DFT results

With DFT-r2SCAN, we obtain for a (114) slab of ZrGa2Al [#139] a γ_surf of 1.21 J/m².